Computed values

Calculations on an O atom (neighbours Ga at 1.83 Å (which has 4 O), Zn at 1.90 Å (5 O), Zn at 1.94 Å (4 O); 2.51 Å from the defect) at interstitial H (charge 0; as H on metal; nearest metals Zn at 1.7 Å, Zn at 1.9 Å, Zn at 2.9 Å, Zn at 3.0 Å and Ga at 3.1 Å) in amorphous gallium-zinc oxide (1:2 Ga:Zn) with LAK on r2SCAN geometries (remark: a learned potential made the glass; this form is never the stable one in HSE06) yield a N_s↑ − N_s↓ in the atom's PAW sphere of 0.005 electrons and a p component of the local spin magnetization in the PAW sphere of 0.161 electrons. Calculations on the asymmetric 22.6° grain boundary (13 -11 3)/(7 13 -9) (Σ13) in CsCl-type NiAl with RPBE (remark: not checked against measurements) yield a grain boundary formation energy of 1.08 J/m2. Calculations on an added Ag atom in a-Na2Si2O5 (mean over cells' lowest sites) with PBEsol on r2SCAN geometries (remark: not checked against measurements; a learned potential made the glass; inside a band) yield an ε(2+/+) − E_v of -0.36 eV. Calculations on polar orthorhombic (Pca21) ZrO2 with Al on 6.25% of the cation sites and F on 3.12% of the anion sites (stress-free, one quasi-random Zr30Al2O62F2 cell, uniform polarization reversal through the tetragonal structure) with r2SCAN+rVV10 (remark: this method missed its lab check; real films switch at far lower fields) yield an intrinsic coercive field for forward switching, from the steepest slope of the energy path of 9.6 MV/cm and an intrinsic switching field from the maximum slope of the energy path, backward of 6.4 MV/cm. Calculations on orthorhombic Pt3Si (r2SCAN structure, axes c < a < b) with HSE06 yield a G/A (ballistic) across (111) of 0.243 ×10¹⁵ S/m². With PBE0-D3(BJ)//ωB97X-D3(BJ), we obtain for the gas-phase dissociative ionization e⁻ + Ti(C5Me5)(OMe)2 → Ti(C5Me5)(OMe) + OCH3⁺ (rearranged) + 2 e⁻ (remark: not checked against measurements) a thermochemical threshold at 0 K of 11.69 eV. With HSE06, we obtain for a vacancy of O next to interstitial H in HfZrO4 (space group Pc) (an ordered alloy, in its lowest form at each charge) (remark: not checked against measurements) a P_min (q = -3, E_F at VBM), lowest principal value of the elastic dipole tensor P_ij (P > 0 for expansion) of -5.8 eV, a middle eigenvalue of the elastic dipole tensor, charge state -3, E_F at the valence band maximum (positive for lattice expansion) of 8.9 eV and a P_1 in the -3 charge state for E_F = E_v (elastic dipole principal values ordered P_1 ≥ P_2 ≥ P_3, positive for dilatation of the crystal) of 14.5 eV. Calculations on the reaction SiH3CH3(g) → SiH2CH3* + H* (dissociative adsorption; SiH2CH3 goes to the C atom and H to the Si atom) at the two atoms of one dimer (bare Si and bare C) on clean Si(001)-(2×1) (2.36 nm² cell) with transition-state theory on rev-vdW-DF2//r2SCAN+rVV10 (remark: r2SCAN+rVV10 missed its lab check on barriers) yield a log10 of the reaction rate per free site in s⁻¹ from the gas at 1 Torr and 400 °C of 2.8, a log10 of the reaction rate per free site in s⁻¹ from the gas at 1 Torr and 600 °C of 2.6, a log10 of the reaction rate per free site in s⁻¹ from the gas at 1 Torr and 800 °C of 2.5, a log10 of the reaction rate per free site in s⁻¹ from the gas at 1 Torr and 1000 °C of 2.5, a log10 of the surface reaction rate constant in s⁻¹, starting from the adsorbed state, at 400 °C of 10.9 and a log10 of the surface reaction rate constant in s⁻¹, starting from the adsorbed state, at 600 °C of 11.1. With RPBE//rev-vdW-DF2, we obtain for ring-C6 adsorbed on Al-terminated θ-CuAl2(001) (ring-C6: a ring of bare carbon atoms) (remark: the same calculation in rev-vdW-DF2 missed its lab check; the surface itself rearranges) a reaction energy of formation from gaseous CH4 and gaseous H2 of 13.15 eV. Calculations on magnesium cluster (n = 4) on a bare alpha-phase Al2O3(0001) substrate (unreacted with the surface) with r2SCAN+rVV10 (remark: this method missed its lab check; the flat form isn't level) yield an energy of the heaped or upright form less the flat-lying form of -0.07 eV. Calculations on ScCu4Sn (space group F-43m) (r2SCAN structure) with r2SCAN+SOC (remark: the lattice has imaginary phonons at 295 K in one or more functionals) yield a G/A (ballistic) across (001) of 0.584 ×10¹⁵ S/m², a G/A (ballistic) across (110) of 0.602 ×10¹⁵ S/m² and a G/A (ballistic) across (111) of 0.612 ×10¹⁵ S/m². With RPBE-D3//r2SCAN+rVV10, we obtain for atomic O/InP(110), clean surface (coverage 0.68 per nm²) (remark: the same calculation in r2SCAN+rVV10 missed its lab check) an adsorption energy E_ads (negative = exothermic) of -4.58 eV and an adsorption energy per half O2 molecule consumed, free O2 as reference of -1.68 eV. With r2SCAN+SOC, we obtain for ThCr2Si2-type LaPd2As2 (r2SCAN structure) a G/A (ballistic) across (001) of 0.441 ×10¹⁵ S/m², a G/A (ballistic) across (100) of 0.350 ×10¹⁵ S/m², a G/A (ballistic) across (110) of 0.362 ×10¹⁵ S/m², a G/A (ballistic) across (101) of 0.372 ×10¹⁵ S/m² and a G/A (ballistic) across (111) of 0.373 ×10¹⁵ S/m². With ωB97M-V/SMD//B3LYP-D4 with 12 explicit outer waters, we obtain for the aqueous-phase deprotonation [Al(OH)(H2O)5]²⁺ → [Al(OH)2(H2O)3]⁺ + H⁺ + H2O (remark: this method missed its lab check; the method's mean absolute error on like measurements is 1.6 log units) an acid ionization constant (pK_a) at 25 °C of 7.5 and a standard Gibbs energy of reaction (Δ_rG°) at 25 °C of 42.9 kJ mol⁻¹. With PBEsol + Landauer transport, we obtain for the hcp Ru(0001) / 7 O atoms per nm² / hcp Ru(0001) junction (listed from the bottom up, close-packed rows parallel) (remark: the same calculation in r2SCAN missed its lab check on sharp joins of pure metals; an idealized interface; a lower structure may exist) an area-specific resistance of 0.440 fΩ m², an electron reflection coefficient R (mean) of 42.7 % and a conductance per area from the Landauer formula of 0.9690 ×10¹⁵ S/m². Calculations on a free pair of neutral beryllium and krypton atoms (lowest electronic state found) with scalar-relativistic r2SCAN yield a HOMO level at 0.35 Å separation of -3.01 eV, a HOMO level at 0.4 Å separation of -2.59 eV, a HOMO level at 0.45 Å separation of -2.48 eV, a HOMO level at 0.5 Å separation of -2.47 eV, a HOMO level at 0.6 Å separation of -2.40 eV and a HOMO level at 0.7 Å separation of -3.20 eV.